Computed values

NH2N(ads) → NH2(ads) + N(ads) on the Ir(111) surface
functional: harmonic transition-state theory on optB88-vdW//rev-vdW-DF2
remark: the same calculation in rev-vdW-DF2 missed its lab check on barriers
log10 of the forward rate constant in s⁻¹ at 200 °C: 7.3
log10 of the forward rate constant in s⁻¹ at 300 °C: 8.3
log10 of the forward rate constant in s⁻¹ at 400 °C: 9.0
log₁₀(k_−1/s⁻¹), reverse step, per site with θ = 1 for each reacting adsorbate, T = 300 °C: -0.1

CH3C(CH2)CC(CH2)CH3(ads) → CH3C(CH)CC(CH2)CH3(ads) + H(ads) on the Ru(10-11) surface
functional: harmonic transition-state theory on rev-vdW-DF2
remark: this method missed its lab check on barriers
log10 of the forward rate constant in s⁻¹ at 200 °C: 11.6
log10 of the forward rate constant in s⁻¹ at 300 °C: 11.9
log10 of the forward rate constant in s⁻¹ at 400 °C: 12.2
log₁₀(k_−1/s⁻¹), reverse step, per site with θ = 1 for each reacting adsorbate, T = 300 °C: 7.0

the reaction CH3C(CH2)CH3* → CH3C(CH2)CH2* + H* on Al-terminated RuAl(100)
functional: harmonic transition-state theory on rev-vdW-DF2
remark: this method missed its lab check on barriers
log10 of the forward rate constant in s⁻¹ at 200 °C: 2.5
log10 of the forward rate constant in s⁻¹ at 300 °C: 4.3
log10 of the forward rate constant in s⁻¹ at 400 °C: 5.6
log₁₀(k_−1/s⁻¹), reverse step, per site with θ = 1 for each reacting adsorbate, T = 300 °C: 1.6
base-10 logarithm of the reactive sticking coefficient at 300 °C: -5.9

N(CH3)2_ads + H2O_ads → HN(CH3)2_ads + OH_ads over Mo(110)
functional: harmonic transition-state theory on rev-vdW-DF2
remark: this method missed its lab check on barriers
log10 of the forward rate constant in site⁻¹ s⁻¹ at 200 °C and unit coverages: 7.6
log10 of the forward rate constant in site⁻¹ s⁻¹ at 300 °C and unit coverages: 8.4
log10 of the forward rate constant in site⁻¹ s⁻¹ at 400 °C and unit coverages: 8.9
log₁₀(k_−1/s⁻¹), reverse step, per site with θ = 1 for each reacting adsorbate, T = 300 °C: 3.9

the reaction RhCl2* → RhCl* + Cl* on Rh(111)
functional: harmonic transition-state theory on optB88-vdW//rev-vdW-DF2
remark: the same calculation in rev-vdW-DF2 missed its lab check on barriers
log10 of the forward rate constant in s⁻¹ at 200 °C: 9.3
log10 of the forward rate constant in s⁻¹ at 300 °C: 9.9
log10 of the forward rate constant in s⁻¹ at 400 °C: 10.3
log₁₀(k_−1/s⁻¹), reverse step, per site with θ = 1 for each reacting adsorbate, T = 300 °C: 11.6

MoSi2(10-11) surface reaction PH2* → PH* + H* (hexagonal crystal structure, Si-terminated slab)
functional: harmonic transition-state theory on RPBE//rev-vdW-DF2
remark: the surface itself rearranges; the saddle is mainly another motion than the bond's breaking
log10 of the forward rate constant in s⁻¹ at 200 °C: 6.1
log10 of the forward rate constant in s⁻¹ at 300 °C: 7.3
log10 of the forward rate constant in s⁻¹ at 400 °C: 8.2

reaction C6H6* → cyclo[CCHCHCHCHCH]* + H* on Si-terminated C54-TiSi2(111) precovered with 18.4 Si per nm², cell cross-section 1.36 nm^2
functional: harmonic transition-state theory on optB88-vdW//rev-vdW-DF2
remark: the same calculation in rev-vdW-DF2 missed its lab check on clean surfaces' barriers; the surface itself rearranges; the layer rearranges into a lower form than its reference; an adsorbed state may be short-lived; the layer is metastable; only an estimate, as no saddle converged
log10 of the forward rate constant in s⁻¹ at 200 °C: 9.2
log10 of the forward rate constant in s⁻¹ at 300 °C: 10.1
log10 of the forward rate constant in s⁻¹ at 400 °C: 10.8
log₁₀(k_−1/s⁻¹), reverse step, per site with θ = 1 for each reacting adsorbate, T = 300 °C: -8.2

reaction SiC* → C* + Si* on Si-terminated NbSi2(10-12)
functional: harmonic transition-state theory on optB88-vdW//rev-vdW-DF2
remark: the same calculation in rev-vdW-DF2 missed its lab check on barriers
log10 of the forward rate constant in s⁻¹ at 200 °C: -1.4
log10 of the forward rate constant in s⁻¹ at 300 °C: 1.1
log10 of the forward rate constant in s⁻¹ at 400 °C: 2.9
log₁₀(k_−1/s⁻¹), reverse step, per site with θ = 1 for each reacting adsorbate, T = 300 °C: 8.1